Calculated properties

(benzene)(1,3-cyclohexadiene)ruthenium adsorbed on a full inhibitor layer of butanethiol (bound by BuSH → C4H9S* + ½ H2; 6.1 per nm²) on clean copper (111) surface (surface cell area 1.48 nm²) was studied in r²SCAN+rVV10, where its closest H···H contact between the adsorbed molecule and the inhibitor layer equals 2.26 Å, its vertical distance of the precursor's Ru above the undisturbed layer's highest heavy atom equals 4.0 Å and its net QTAIM (Bader) charge of the adsorbed species equals 0.01 e.